According to ωB97M-V//ωB97X-D3(BJ), gaseous WCl2Br3 (name: tribromodichlorotungsten) (remark: not checked against measurements; far from the other functionals) has a vertical ionization energy of 8.77 eV, an adiabatic ionization energy of 8.59 eV, an adiabatic electron affinity of 3.71 eV and an anion vertical detachment energy of 3.85 eV.